Computed values

N at a subsurface interstitial site of the Ni/Si-terminated NiSi(010) surface, lattice axes b < a < c, N coverage 5.2 nm⁻² (3 atoms per cell), most weakly bound adatom in its most stable site between 2.15 and 4.3 Å deep, other adatoms remaining on the surface
functional: rev-vdW-DF2
height of N above the clean surface's top atoms: -3.13 Å
distance from N to the nearest Si: 1.73 Å
distance from N to the nearest Ni: 1.94 Å
distance from N to the nearest other N of the layer: 4.69 Å
Bader charge of N: -1.84 e

zinc-blende aluminum monophosphide, lithium interstitial
functional: hybrid DFT (HSE06)
remark: a lower state may be missing; this method missed its lab check
highest stable charge: 1 e
lowest stable charge: 0.00 e

amorphous gallium-zinc oxide (2:1 Ga:Zn), Ga atom (bonded to 4 O; 2.90 Å from the defect) at interstitial H (charge +1; as a hydroxyl; nearest metals Zn at 2.3 Å, Ga at 2.4 Å, Ga at 2.9 Å, Zn at 3.0 Å and Ga at 3.1 Å)
functional: DFT (r2SCAN)
remark: not checked against measurements; a learned potential made the glass; includes a lasting rearrangement of the glass; without the cell's charged background, about 0.2 eV higher per unit of positive charge; with the core hole its sign may differ
initial-state Ga 1s binding-energy shift (relative to its element's mean in the defect-free film): 0.22 eV
initial-state Ga 1s binding-energy shift (relative to the same atom without the defect): 0.03 eV

bare (110) face of GaAs, C atom (bonded to O and 2 C) of intact adsorbed hexafluoroacetylacetone (enol), surface concentration Γ = 0.74 nm⁻²
functional: r2SCAN ΔSCF on r2SCAN+rVV10 geometries
remark: not checked against measurements
initial-state part of the C 1s shift (relative to C bonded to O and 2 C in gaseous Hhfac, 1.23, 1.43 and 1.54 Å from its heavy neighbours): -1.39 eV

hexagonal TaB2 (tantalum diboride) (P6/mmm), manganese diffusion by exchange with a vacancy, substitutional on the Ta site, paired with V_Ta
functional: optB86b-vdW on r2SCAN geometries
magnetic moment of Mn (at the transition state): 1.37 μB

amorphous indium-zinc oxide (1:5 In:Zn), O atom (bonded to 1 In and 3 Zn; 3.98 Å from the defect) at interstitial H (charge +1; as a hydroxyl; nearest metals Zn at 2.4 Å, Zn at 2.4 Å, Zn at 2.5 Å, Zn at 2.6 Å and Zn at 2.7 Å)
functional: DFT (r2SCAN)
remark: not checked against measurements; a learned potential made the glass; includes a lasting rearrangement of the glass; without the cell's charged background, about 0.2 eV higher per unit of positive charge; with the core hole its sign may differ
initial-state O 1s binding-energy shift (relative to its element's mean in the defect-free film): -0.14 eV
initial-state O 1s binding-energy shift (relative to the same atom without the defect): 0.04 eV

amorphous indium-zinc oxide (2:1 In:Zn), O atom (bonded to 3 In and 1 Zn at 1.95 to 2.26 Å), defect-free, melt-quenched sample 6
functional: r2SCAN with semicore states
remark: such values missed their lab check; a learned potential made the glass
quadrupole coupling C_Q of ¹⁷O: 2.14 MHz

the reaction H2O* + F* → HF* + OH* on Ru(0001) precovered with 11.8 F per nm², 1.02 nm² cell
functional: RPBE//rev-vdW-DF2
remark: it binds differently on the clean surface
energy of the transition state less that on the clean surface, both relative to the gas: 1.16 eV